Simulation summary

Ca2SnO4 [Pbam], B substituting for Sn, 1 in 4 by r2SCAN+D3(BJ) → total spin moment per cell 1 μ_B, max. atomic spin moment m$_{s}$ 0.482 μ_B
NpB$_{6}$ [P4/mmm], neutral Np monovacancy, 28 atoms/cell by BLYP (remark: doubtful: the moment doesn't fit the electron count, so bands are partly filled on this k-mesh) → total spin moment per cell 4.332 μ_B, max. atomic spin moment m$_{s}$ 3.721 μ_B
Sn$_{3}$GeSi$_{2}$N$_{8}$ [R3m], neutral Si on the N site (next to 1 Ge), 28 atoms/cell by HSE (remark: doubtful) → total spin moment per cell 1 μ_B, max. atomic spin moment m$_{s}$ 0.176 μ_B
Si$_{7}$Ge$_{2}$Sn$_{5}$ [Cm], neutral Si monovacancy (site 1 of 7), 42 atoms/cell by DFT-LDA (remark: doubtful) → total spin moment per cell 0.259 μ_B, max. atomic spin moment m$_{s}$ 0.049 μ_B
Cs2Pt2NiSe4 [Fmmm], neutral Ni vacancy, 36-atom cell by r²SCAN → total spin moment per cell 2 μ_B, max. atomic spin moment m$_{s}$ 0.235 μ_B
LaRuSbO$_{6}$ [P312], Cr atom occupying a Ru lattice site, 1/6 substitution by GGA-PBEsol (remark: doubtful: the moment doesn't fit the electron count, so bands are partly filled on this k-mesh) → total spin moment per cell 13.36 μ_B, max. atomic spin moment m$_{s}$ 2.237 μ_B
Y$_{4}$Sc$_{3}$InN$_{8}$ [Imm2], Sr atom occupying an Y lattice site (site 2 of 4), 1/8 substitution by GGA-PBEsol (remark: doubtful) → total spin moment per cell 0.396 μ_B, max. atomic spin moment m$_{s}$ 0.063 μ_B
Fr$_{2}$ZnTe$_{2}$ [C2/c], As atom occupying a Te lattice site, 1/12 substitution by PBEsol+SOC → total spin moment per cell 0.959 μ_B, max. atomic spin moment m$_{s}$ 0.294 μ_B, maximum on-site orbital magnetic moment (absolute value) 0.031 μ_B
Mo$_{3}$VSe$_{8}$ [P$\bar{6}$m2], neutral Mo monovacancy (site 2 of 2), 36 atoms/cell by HSE (remark: doubtful) → total spin moment per cell 6.767 μ_B
Bi2MoO6 [P42/mnm], Sn substituting for Bi, 25% Sn by r2SCAN+SOC (remark: doubtful: the moment doesn't fit the electron count, so bands are partly filled on this k-mesh) → total spin moment per cell 0.850 μ_B, max. atomic spin moment m$_{s}$ 0.683 μ_B, maximum on-site orbital magnetic moment (absolute value) 0.011 μ_B
Li2TlMnBr6 [P-1], neutral Br vacancy (site 3 of 3), 30-atom cell by r²SCAN → total spin moment per cell 13 μ_B, max. atomic spin moment m$_{s}$ 4.485 μ_B
In$_{4}$Te$_{2}$SeS [R3m], Bi atom occupying a Te lattice site (site 1 of 2), 1/8 substitution by r2SCAN+rVV10 (remark: doubtful: the moment doesn't fit the electron count, so bands are partly filled on this k-mesh) → total spin moment per cell 0.556 μ_B, max. atomic spin moment m$_{s}$ 0.187 μ_B